Computed values

## amorphous Si3N4 with 4.3 NH2 and 4.3 NH per nm², reaction [C2H3O2]* + Hf(MeCp)2Me(OMe) → Me* + [C2H3O2]Hf(MeCp)2(OMe) (Hf(MeCp)2Me(OMe) = methoxo(methyl)bis(methylcyclopentadienyl)hafnium) at a full inhibitor layer of acetic acid (bound by AcOH + NH2* → C2H3O2* + NH3; 4.3 per nm²), 1.16 nm² cell
HSE06-D3(BJ)//r2SCAN+rVV10 results
remark: not checked against measurements; an unconfirmed saddle; its edge-sharing tetrahedra may be unusually reactive; one patch of a glass that a learned potential made; the slab has a lower form
apparent activation energy relative to the separated reactants: 1.97 eV
activation energy from the adsorbed state: 2.84 eV

## hydrogen-containing amorphous carbon (36 at.% H, cell formula C<sub>96</sub>H<sub>54</sub>), one triplet O2 molecule, at the bottleneck of one cell, 21-membered C ring, centered 1.44 Å from the nearest atom of the unperturbed glass, shortest contact O–H 1.94 Å
r2SCAN+rVV10 results
remark: not checked against measurements; the glass is a bond-switching model; the search can miss sites where the gas takes an electron or reacts; another electronic state may be lower
energy barrier for diffusion along the easiest path through the glass (highest point minus lowest-energy site): 1.31 eV

## TiCl<sub>4</sub> on the Si/Ti-terminated C54 TiSi<sub>2</sub>(131) surface (a < b < c setting)
rev-vdW-DF2 results
ΔE<sub>ZPE</sub> upon adsorption: 0.01 eV
q<sub>Bader</sub>(ads): -1.11 e
work function change upon adsorption at one adsorbate per 1.11 nm²: 0.32 eV
highest harmonic wavenumber of the adsorbate: 350 1/cm

## low-density amorphous structure of InGaZnO<sub>4</sub> at 4.75 grams per cubic centimetre, O atom (of a hydroxyl; neighbours In at 2.12 Å (which has 5 O), In at 2.40 Å (5 O); H at 0.979 Å; 0.98 Å from the defect) at interstitial H (charge +1; as a hydroxyl; nearest metals In at 2.6 Å, In at 2.6 Å, In at 3.0 Å, Ga at 3.0 Å and Zn at 3.3 Å)
r2SCAN ΔSCF results
remark: a learned potential made the glass; without the cell's charged background, about 0.2 eV higher per unit of positive charge
oxygen 1s core-level binding energy minus its mean value in the film without defects: 1.38 eV

## fragmentation of a free SnO molecule into the Sn⁻ anion and atomic oxygen upon electron capture
r2SCAN-D4//ωB97X-D3(BJ) results
remark: not checked against measurements
0 K thermochemical threshold energy: 4.08 eV

## gas-phase reaction IrHCl2 → IrCl + HCl
r2SCAN-D4//PBE0-D3(BJ) results
remark: not checked against measurements; the saddle lies below the separated products
ΔH‡_298K for a single step: 162.5 kJ/mol

## H:Si(001)-2×1, band of the wag of SiH2 bonded to two Si (2 modes per cell) at the reacting site before the step H* + H* → H2(g) (with one atom from each of two neighbouring top atoms that aren't dimerised (SiH-H and SiH-H); each site atom also has an outer H), simulation cell of 2.4 nm²
PBEsol results
remark: not checked against measurements
per-cell infrared absorption intensity for light polarized normal to the surface: 0.0 km/mol

## Ru(cymene)(chd) adsorbed on Ru(0001) precovered with 0.6 cymene per nm², 1.59 nm² cell, chd: 1,3-cyclohexadiene, cymene: p-cymene
rev-vdW-DF2 results
q<sub>Bader</sub>(ads): -0.23 e
Δφ on adsorption: -0.67 eV
highest harmonic wavenumber of the adsorbate: 3091 1/cm